compound	symmetry	system	theory	mean transverse strain ε_trans [%]
β-tin nitride	-	+2% uniaxial strain along [0001]	GGA-PBEsol	-0.568
Fe1 Se2 Zn1	No. 115	-1% uniaxial strain along [001]	rev-vdW-DF2	0.202
ordered Ge0.125Si0.875C	No. 156	+0.75% uniaxial strain along [0001]	GGA-PBE	-0.063
Ge2 Pb1 Si1	No. 160	+2.4% uniaxial strain along [0001]	GGA-PBE	-0.508
Li2TaVO6	R3	+1% uniaxial strain along [0001]	GGA-PBE	-0.217
Ca2H3PO6	P-62m	+2.4% uniaxial strain along [0001]	r²SCAN	-0.409
Al1 In5 P6	No. 115	+2.4% uniaxial strain along [001]	GGA-PBE	-0.799
Mo1 S2 Se2 W1	No. 156	+2% uniaxial strain along [11-20]	PBE+D3(BJ)	-0.358
ordered Hf0.25Zr0.75N	No. 166	-1.5% uniaxial strain along [0001]	GGA-PBEsol	0.455
C1 Na2 S1 Sr2	No. 174	+1.5% uniaxial strain along [0001]	GGA-PBEsol	-0.407
ordered ZnS0.5Se0.5	No. 156	-1% uniaxial strain along [0001]	GGA-PBEsol	0.256
TlBiS2 (thallium bismuth sulfide)	No. 166	-3.6% uniaxial strain along [11-20]	GGA-PBEsol	1.178
Ge2 Sc2 Te5	No. 164	-0.5% uniaxial strain along [11-20]	rev-vdW-DF2	0.115
Al1 Cu2 Ni1	No. 166	+0.75% uniaxial strain along [0001]	GGA-PBEsol	-0.197
CuCrS2 (copper chromium disulfide)	No. 166	-2% uniaxial strain along [0001]	GGA-PBEsol	1.025
Sn4P3 (tetratin triphosphide)	No. 166	-0.75% uniaxial strain along [11-20]	GGA-PBE	0.226
rhombohedral antimony	No. 166	-1.5% uniaxial strain along [1-100]	GGA-PBE	0.528
Hf1 Ni2 Si2	No. 139	+1% uniaxial strain along [001]	GGA-PBEsol	-0.392
Ag1 Al1 Co1	No. 107	+1.6% uniaxial strain along [001]	GGA-PBE	-0.587
hexagonal iron telluride	-	-1% uniaxial strain along [0001]	GGA-PBEsol	0.284
tetragonal perovskite potassium niobate	-	-1.5% uniaxial strain along [110]	r²SCAN	0.591
AlN (aluminum nitride)	-	-1.2% uniaxial strain along [0001]	GGA-PBEsol	0.260
NaAg4Sb2	R-3m	+3% uniaxial strain along [1-100]	GGA-PBEsol	-1.280
Mo3 Se6 Te2 W1	No. 156	-2% uniaxial strain along [1-100]	rev-vdW-DF2	0.416
EuGeN2	P3m1	+1.2% uniaxial strain along [1-100]	GGA-PBEsol	-0.427
Mg2 S4 Se1 Zn3	No. 160	+4.5% uniaxial strain along [11-20]	GGA-PBE	-1.395
Ba2TiSnO6	P4/mmm	+1.2% uniaxial strain along [001]	r²SCAN	-0.294
CdHgSe2	P3m1	-0.75% uniaxial strain along [1-100]	GGA-PBE	0.267
ordered Ta0.5Nb0.5C	No. 174	+2.25% uniaxial strain along [0001]	GGA-PBE	-0.834
ZnS (zinc sulfide)	No. 156	-1.2% uniaxial strain along [0001]	GGA-PBEsol	0.323
Zr3Co8Al	R3m	-1.2% uniaxial strain along [0001]	GGA-PBE	0.377
hexagonal InGaO3	No. 194	+1% uniaxial strain along [0001]	GGA-PBEsol	-0.302